Relaxed structures from a DFT study of As on Ga's site at the Ga core of the perfect 60° dislocation in GaP (F-43m)

They can include metastable forms and reference structures, such as a clean host or a free molecule. Learned potentials proposed many of the starting structures, and made any amorphous part.

The defect in the dipole's cell (AsGa287P288, charge -2), relaxed in r2SCAN:
576
Lattice="18.2202 -18.9769 -0.8794 21.7806 18.9769 0.4988 0 0 15.4207" pbc="T T T"
P 23.82 -0.409 -0.189
Ga 25.957 0.461 -0.226
P 22.12 -3.559 0.009
Ga 17.617 -2.767 -0.009
Ga 24.339 -2.743 0.012
P 20.065 -6.719 0.145
Ga 22.283 -5.924 0.127
P 15.467 -3.609 0.07
P 19.856 -16.203 0.176
Ga 15.493 -15.425 0.228
Ga 22.143 -15.405 0.182
P 22.298 -13.031 0.212
Ga 17.856 -12.251 0.237
Ga 24.571 -12.266 0.233
P 17.901 -9.889 0.241
P 24.623 -9.868 0.212
Ga 20.116 -9.085 0.201
P 26.884 -6.629 0.189
Ga 15.629 -5.958 0.201
Ga 29.141 -5.731 0.25
P 29.184 -3.27 0.162
P 15.642 -13.064 0.293
Ga 26.878 -9.053 0.253
P 10.663 -0.664 0.264
Ga 13.514 -9.133 0.355
P 13.464 -6.802 0.357
Ga 11.186 -2.933 0.381
Ga 31.659 -2.635 0.415
P 11.317 -9.913 0.479
P 32.325 -0.327 0.535
Ga 9.104 -6.138 0.586
P 38.922 -0.419 0.588
Ga 34.613 0.406 0.593
P 6.882 -6.79 0.695
P 9.097 -3.848 0.703
Ga 4.987 -2.745 0.837
P 35.055 2.749 0.783
Ga 30.896 3.79 0.944
Ga 33.101 6.746 0.915
P 5.531 -0.425 1.027
Ga 7.876 0.301 1.04
Ga 1.191 0.427 0.985
P 30.871 6.091 1.025
P 8.491 2.636 1.105
Ga 28.663 9.869 1.134
As 29.13 0.828 1.16
Ga 10.911 3.326 1.234
P 10.879 5.783 1.214
P 13.131 9.092 1.231
P 28.702 3.076 1.3
Ga 13.125 6.668 1.287
Ga 26.493 6.802 1.277
P 19.872 9.079 1.338
P 26.455 9.132 1.256
Ga 15.391 9.878 1.297
Ga 22.088 9.886 1.322
P 22.147 12.249 1.334
P 15.457 12.265 1.282
Ga 17.727 13.036 1.333
Ga 24.36 13.078 1.301
P 15.619 2.73 1.424
Ga 24.481 3.593 1.433
P 17.691 5.914 1.372
P 24.33 5.947 1.35
Ga 19.91 6.712 1.379
P 17.932 15.402 1.374
P 24.539 15.433 1.367
Ga 20.215 16.216 1.396
P 13.86 -0.512 1.502
P 22.321 2.755 1.501
Ga 17.837 3.543 1.462
Ga 16.008 0.37 1.604
P 20.529 -0.417 1.706
Ga 22.705 0.406 1.716
P 27.188 -0.252 1.76
P 18.757 -3.571 1.939
Ga 20.947 -2.765 1.91
P 25.595 -3.461 1.984
Ga 14.344 -2.813 1.978
Ga 27.867 -2.595 2.027
P 16.544 -16.23 2.14
Ga 18.785 -15.402 2.112
Ga 21.192 -12.236 2.14
P 21.245 -9.863 2.13
Ga 23.487 -9.07 2.13
P 16.74 -6.746 2.129
P 23.458 -6.684 2.069
Ga 18.931 -5.931 2.065
Ga 25.7 -5.856 2.094
P 18.951 -13.037 2.157
Ga 14.574 -12.259 2.235
P 27.996 -9.905 2.199
Ga 16.797 -9.101 2.174
P 30.268 -6.607 2.206
P 14.602 -9.914 2.267
Ga 12.367 -6.041 2.302
Ga 32.565 -5.891 2.322
P 12.255 -3.72 2.288
P 32.737 -3.516 2.349
Ga 10.218 -9.174 2.432
Ga 35.081 -2.758 2.427
Ga 31.371 0.694 2.444
P 10.198 -6.865 2.487
P 35.643 -0.43 2.502
Ga 37.904 0.399 2.526
Ga 5.844 -5.968 2.645
P 5.935 -3.628 2.74
Ga 8.147 -2.97 2.67
Ga 34.059 3.608 2.731
P 34.15 5.946 2.824
P 2.222 -0.392 2.911
P 31.837 2.946 2.864
P 8.768 -0.703 2.993
Ga 4.509 0.417 2.95
P 5.013 2.758 2.987
Ga 7.364 3.482 3.026
P 7.465 5.881 3.047
Ga 29.787 6.81 2.999
P 29.766 9.126 3.038
Ga 9.749 6.639 3.12
Ga 12.008 9.939 3.139
P 12.171 2.615 3.201
P 14.3 5.892 3.239
P 27.6 6.036 3.185
P 16.519 9.079 3.237
P 23.181 9.092 3.243
Ga 25.37 9.928 3.183
P 25.409 12.267 3.213
Ga 12.62 0.243 3.32
Ga 14.407 3.5 3.31
Ga 27.678 3.704 3.338
P 21.032 5.922 3.313
Ga 16.542 6.698 3.284
Ga 23.226 6.733 3.278
Ga 18.76 9.868 3.262
P 18.827 12.238 3.262
Ga 21.067 13.045 3.267
P 21.27 15.408 3.317
Ga 23.515 16.247 3.308
P 19.001 2.75 3.414
P 25.565 2.808 3.386
Ga 21.193 3.56 3.408
P 17.186 -0.426 3.577
Ga 19.361 0.394 3.587
P 23.9 -0.391 3.668
Ga 26.062 0.502 3.702
Ga 17.615 -2.768 3.845
P 15.466 -3.61 3.924
P 22.128 -3.552 3.863
Ga 24.35 -2.734 3.882
P 19.857 -16.203 4.032
Ga 22.143 -15.406 4.037
P 20.067 -6.716 3.999
P 26.882 -6.631 4.047
Ga 22.286 -5.919 3.982
P 29.177 -3.276 4.025
Ga 15.484 -15.427 4.078
P 15.641 -13.065 4.147
P 22.298 -13.032 4.067
Ga 17.855 -12.251 4.091
Ga 24.571 -12.267 4.088
P 17.901 -9.888 4.096
P 24.622 -9.87 4.068
Ga 20.117 -9.083 4.055
Ga 26.876 -9.053 4.107
Ga 15.628 -5.959 4.056
Ga 29.137 -5.73 4.102
P 10.664 -0.662 4.12
Ga 13.513 -9.134 4.211
P 13.464 -6.803 4.212
Ga 11.187 -2.932 4.236
P 11.318 -9.917 4.336
Ga 31.643 -2.643 4.257
P 32.296 -0.344 4.32
Ga 9.105 -6.136 4.441
Ga 34.591 0.406 4.41
P 6.883 -6.786 4.548
P 38.928 -0.421 4.451
P 9.097 -3.846 4.558
P 35.044 2.748 4.636
Ga 4.987 -2.746 4.692
Ga 1.194 0.426 4.845
Ga 33.094 6.74 4.781
P 5.529 -0.426 4.881
Ga 7.875 0.301 4.895
Ga 30.839 3.755 4.881
P 30.875 6.067 4.896
P 8.49 2.636 4.96
Ga 28.662 9.874 4.987
Ga 10.911 3.326 5.089
P 10.879 5.783 5.069
Ga 13.124 6.669 5.143
Ga 26.484 6.827 5.1
P 13.131 9.093 5.089
P 26.449 9.15 5.091
P 15.456 12.266 5.142
P 28.734 2.905 5.233
P 17.693 5.915 5.228
P 24.329 5.947 5.202
Ga 19.912 6.711 5.235
P 19.873 9.079 5.193
Ga 15.39 9.879 5.155
Ga 22.09 9.885 5.176
P 22.148 12.249 5.188
Ga 17.727 13.035 5.19
Ga 24.362 13.073 5.157
P 17.933 15.4 5.233
P 24.539 15.43 5.222
P 15.621 2.73 5.279
Ga 17.84 3.543 5.316
Ga 24.473 3.589 5.313
Ga 20.216 16.215 5.252
P 13.863 -0.51 5.357
P 22.312 2.755 5.352
P 20.523 -0.418 5.544
Ga 16.012 0.371 5.46
Ga 22.698 0.404 5.544
P 27.205 -0.326 5.646
P 18.756 -3.571 5.792
P 25.574 -3.506 5.845
Ga 14.346 -2.811 5.833
Ga 20.946 -2.765 5.762
P 23.444 -6.704 5.925
Ga 18.932 -5.93 5.919
Ga 27.831 -2.616 5.888
P 16.535 -16.232 5.992
Ga 18.778 -15.406 5.965
P 18.946 -13.041 6.011
Ga 21.186 -12.242 5.995
P 21.238 -9.871 5.985
Ga 16.801 -9.097 6.029
Ga 23.479 -9.082 5.985
P 16.742 -6.743 5.983
Ga 25.68 -5.879 5.954
Ga 14.584 -12.251 6.092
P 14.608 -9.908 6.123
P 27.996 -9.902 6.054
P 30.265 -6.597 6.063
P 12.257 -3.716 6.143
Ga 12.369 -6.037 6.157
Ga 32.561 -5.875 6.179
P 32.729 -3.497 6.203
Ga 10.221 -9.166 6.286
P 10.2 -6.858 6.341
Ga 35.072 -2.748 6.278
P 35.604 -0.418 6.346
Ga 31.437 0.587 6.298
Ga 37.877 0.398 6.375
Ga 29.096 0.783 6.361
Ga 5.844 -5.969 6.5
Ga 8.147 -2.971 6.526
P 5.935 -3.629 6.595
Ga 34.068 3.621 6.601
P 31.896 2.898 6.728
P 34.168 5.956 6.682
P 8.767 -0.703 6.848
P 2.226 -0.393 6.768
Ga 4.511 0.417 6.806
P 5.014 2.758 6.843
Ga 29.781 6.828 6.845
Ga 7.365 3.482 6.881
P 7.465 5.882 6.903
P 29.769 9.142 6.891
P 27.568 6.134 7.024
Ga 9.75 6.641 6.975
Ga 12.007 9.946 6.995
Ga 25.375 9.917 7.041
P 12.171 2.615 7.056
Ga 27.651 3.831 7.076
P 14.301 5.892 7.094
Ga 16.542 6.697 7.139
Ga 23.232 6.736 7.13
P 16.52 9.078 7.093
P 23.182 9.094 7.099
Ga 18.76 9.868 7.117
P 18.828 12.238 7.118
P 25.411 12.26 7.069
Ga 21.068 13.044 7.122
Ga 12.62 0.243 7.175
P 25.588 2.783 7.226
Ga 14.408 3.5 7.165
P 21.036 5.921 7.169
P 21.27 15.407 7.173
Ga 23.515 16.246 7.163
P 19 2.75 7.27
Ga 21.193 3.557 7.264
P 17.195 -0.424 7.433
Ga 19.375 0.395 7.441
P 23.801 -0.412 7.517
Ga 25.962 0.413 7.497
P 22.114 -3.565 7.719
Ga 17.618 -2.766 7.7
Ga 24.33 -2.745 7.728
Ga 22.278 -5.928 7.838
P 15.468 -3.606 7.779
P 19.854 -16.204 7.886
Ga 15.49 -15.427 7.939
Ga 22.141 -15.407 7.891
P 22.297 -13.033 7.922
Ga 17.855 -12.252 7.947
Ga 24.57 -12.268 7.943
P 24.621 -9.871 7.923
Ga 20.114 -9.088 7.911
P 20.061 -6.723 7.855
P 26.882 -6.632 7.902
Ga 15.632 -5.955 7.911
P 29.179 -3.258 7.879
P 15.645 -13.066 8.004
P 17.899 -9.89 7.951
Ga 26.876 -9.052 7.963
Ga 29.136 -5.711 7.961
P 10.664 -0.661 7.974
Ga 13.518 -9.127 8.065
P 13.468 -6.797 8.068
Ga 11.187 -2.931 8.091
Ga 31.67 -2.595 8.124
P 11.324 -9.903 8.19
Ga 9.105 -6.135 8.296
P 38.917 -0.418 8.299
P 32.351 -0.313 8.259
Ga 34.604 0.396 8.302
P 6.883 -6.785 8.405
P 9.098 -3.845 8.413
Ga 4.987 -2.745 8.547
P 35.062 2.743 8.496
Ga 33.102 6.758 8.629
P 5.53 -0.425 8.737
Ga 1.187 0.425 8.696
Ga 30.869 3.789 8.686
P 30.884 6.096 8.738
Ga 7.875 0.301 8.751
P 8.49 2.637 8.815
Ga 28.663 9.875 8.843
Ga 29.062 0.839 8.893
Ga 10.911 3.327 8.944
P 10.879 5.784 8.924
P 13.131 9.095 8.943
P 28.684 3.127 9.007
Ga 13.125 6.67 8.998
Ga 26.484 6.826 8.98
P 19.874 9.079 9.048
P 26.45 9.151 8.964
Ga 15.39 9.882 9.008
Ga 22.091 9.886 9.031
P 22.148 12.249 9.043
P 15.455 12.27 8.995
Ga 17.725 13.039 9.044
Ga 24.362 13.074 9.01
P 15.62 2.73 9.134
Ga 24.482 3.584 9.129
P 17.693 5.914 9.082
P 24.33 5.945 9.057
Ga 19.913 6.712 9.087
P 17.928 15.405 9.084
P 24.539 15.43 9.077
Ga 20.211 16.217 9.106
P 13.863 -0.51 9.211
P 22.317 2.755 9.209
Ga 17.838 3.543 9.171
Ga 16.013 0.371 9.313
P 20.519 -0.419 9.416
Ga 22.692 0.404 9.419
P 27.135 -0.294 9.477
P 18.754 -3.572 9.65
Ga 20.943 -2.766 9.618
P 25.575 -3.494 9.691
Ga 14.346 -2.811 9.688
Ga 27.823 -2.574 9.725
Ga 18.784 -15.404 9.823
P 21.24 -9.87 9.841
Ga 23.48 -9.079 9.84
P 16.74 -6.745 9.839
P 23.446 -6.7 9.78
Ga 18.93 -5.932 9.775
Ga 25.682 -5.871 9.803
P 16.546 -16.231 9.85
P 18.95 -13.04 9.867
Ga 14.577 -12.256 9.944
Ga 21.189 -12.241 9.851
P 27.996 -9.904 9.909
Ga 16.799 -9.099 9.884
P 30.266 -6.6 9.914
P 14.606 -9.912 9.977
Ga 12.369 -6.037 10.012
Ga 32.562 -5.878 10.035
P 12.257 -3.716 9.998
Ga 10.22 -9.167 10.141
P 32.733 -3.505 10.061
Ga 35.075 -2.752 10.138
Ga 31.17 0.638 10.133
P 10.2 -6.859 10.197
P 35.642 -0.428 10.216
Ga 37.898 0.398 10.242
Ga 5.844 -5.966 10.355
Ga 8.148 -2.969 10.381
Ga 34.045 3.608 10.437
P 5.936 -3.627 10.45
P 34.158 5.947 10.53
P 2.219 -0.392 10.623
P 31.859 2.894 10.559
P 8.769 -0.702 10.704
Ga 4.507 0.416 10.661
P 5.012 2.757 10.697
Ga 7.363 3.481 10.736
Ga 29.784 6.821 10.695
P 29.768 9.137 10.748
P 7.465 5.88 10.758
Ga 9.749 6.64 10.831
Ga 12.007 9.945 10.849
P 12.171 2.616 10.912
P 14.301 5.893 10.949
P 27.579 6.101 10.905
P 16.519 9.081 10.947
Ga 25.37 9.929 10.899
P 25.409 12.268 10.927
Ga 12.622 0.244 11.03
Ga 14.408 3.5 11.02
Ga 27.65 3.781 10.957
P 21.033 5.923 11.024
Ga 16.543 6.699 10.994
Ga 23.228 6.734 10.982
P 23.182 9.093 10.954
Ga 18.761 9.869 10.972
P 18.827 12.24 10.973
Ga 21.067 13.045 10.977
P 21.269 15.409 11.027
Ga 23.514 16.245 11.018
P 19 2.75 11.125
P 25.566 2.812 11.087
Ga 21.192 3.56 11.114
P 17.185 -0.426 11.29
Ga 19.359 0.394 11.299
Ga 26.015 0.485 11.347
P 23.857 -0.394 11.388
P 15.466 -3.609 11.635
P 22.121 -3.556 11.574
Ga 17.615 -2.768 11.556
Ga 24.339 -2.736 11.576
P 19.857 -16.203 11.744
Ga 22.143 -15.406 11.748
P 20.064 -6.719 11.71
Ga 22.282 -5.923 11.691
P 29.171 -3.267 11.722
Ga 15.487 -15.427 11.787
P 22.298 -13.033 11.778
Ga 17.855 -12.252 11.801
Ga 24.571 -12.268 11.799
P 17.9 -9.889 11.806
P 24.622 -9.871 11.778
Ga 20.116 -9.085 11.766
Ga 26.877 -9.053 11.817
P 26.881 -6.633 11.753
Ga 15.629 -5.958 11.767
Ga 29.135 -5.719 11.809
P 10.665 -0.66 11.83
P 15.643 -13.065 11.856
Ga 13.515 -9.132 11.919
P 13.465 -6.801 11.923
Ga 11.188 -2.931 11.947
P 11.32 -9.912 12.044
Ga 31.647 -2.613 11.969
P 32.286 -0.308 12.012
Ga 34.574 0.406 12.117
Ga 9.105 -6.134 12.151
P 38.924 -0.42 12.167
P 6.883 -6.783 12.26
P 9.098 -3.844 12.269
P 35.052 2.748 12.338
Ga 4.987 -2.746 12.403
Ga 30.875 3.768 12.519
Ga 33.099 6.746 12.479
P 5.53 -0.426 12.591
Ga 7.875 0.301 12.605
Ga 1.191 0.426 12.558
P 30.879 6.077 12.593
P 8.49 2.636 12.67
Ga 28.662 9.878 12.696
Ga 10.911 3.326 12.799
P 10.879 5.783 12.779
Ga 26.477 6.84 12.825
P 13.131 9.094 12.798
P 26.447 9.16 12.818
P 28.727 2.988 12.863
P 17.693 5.914 12.938
P 24.326 5.954 12.915
Ga 13.124 6.669 12.853
Ga 19.912 6.711 12.944
P 19.874 9.079 12.903
Ga 15.39 9.881 12.865
Ga 22.091 9.885 12.886
P 22.148 12.249 12.898
P 15.456 12.268 12.852
Ga 17.727 13.036 12.901
Ga 24.362 13.073 12.87
P 17.932 15.401 12.943
P 24.539 15.43 12.933
P 15.621 2.73 12.99
Ga 17.839 3.543 13.027
Ga 24.465 3.597 12.994
Ga 20.214 16.215 12.964
P 13.862 -0.511 13.069
P 22.308 2.758 13.064
Ga 16.011 0.371 13.172
P 20.515 -0.419 13.266
P 27.166 -0.332 13.342
Ga 22.684 0.407 13.257
P 18.755 -3.572 13.505
P 25.574 -3.502 13.546
Ga 14.346 -2.812 13.544
Ga 20.944 -2.766 13.472
P 23.446 -6.701 13.635
Ga 18.931 -5.931 13.63
Ga 27.835 -2.629 13.586
P 16.536 -16.231 13.704
Ga 18.78 -15.405 13.677
P 18.947 -13.04 13.722
Ga 21.187 -12.241 13.706
P 21.239 -9.87 13.696
Ga 16.8 -9.098 13.739
Ga 23.48 -9.08 13.695
P 16.741 -6.744 13.695
Ga 25.683 -5.879 13.657
Ga 29.123 0.804 13.651
Ga 14.584 -12.252 13.799
P 14.606 -9.909 13.832
P 27.997 -9.902 13.764
P 30.267 -6.597 13.767
Ga 12.368 -6.039 13.867
Ga 32.562 -5.876 13.889
P 12.256 -3.718 13.853
P 32.732 -3.494 13.91
Ga 10.22 -9.169 13.994
Ga 35.075 -2.749 13.99
Ga 31.462 0.613 14
P 10.199 -6.861 14.052
P 35.594 -0.416 14.059
Ga 37.874 0.4 14.091
Ga 5.844 -5.969 14.212
Ga 8.146 -2.971 14.237
P 5.935 -3.629 14.306
Ga 34.082 3.622 14.293
P 31.893 2.914 14.406
P 34.164 5.956 14.386
P 2.228 -0.392 14.478
Ga 4.513 0.417 14.517
Ga 29.785 6.826 14.54
P 8.766 -0.703 14.559
P 5.015 2.758 14.553
Ga 7.365 3.483 14.592
P 7.466 5.882 14.614
P 29.767 9.139 14.6
P 27.58 6.107 14.742
Ga 9.75 6.641 14.686
Ga 12.008 9.945 14.704
P 12.17 2.615 14.766
Ga 27.65 3.799 14.76
P 14.3 5.891 14.804
Ga 16.542 6.696 14.849
Ga 23.228 6.737 14.842
P 16.52 9.077 14.802
P 23.181 9.095 14.812
Ga 18.76 9.867 14.827
Ga 25.373 9.92 14.762
P 18.829 12.237 14.828
P 25.41 12.262 14.786
Ga 21.068 13.043 14.833
Ga 12.618 0.242 14.885
P 25.574 2.804 14.931
Ga 14.407 3.499 14.875
P 21.034 5.922 14.882
P 21.272 15.406 14.883
Ga 23.516 16.247 14.873
P 19 2.75 14.983
Ga 21.192 3.559 14.976
P 17.192 -0.425 15.147
Ga 19.369 0.395 15.158
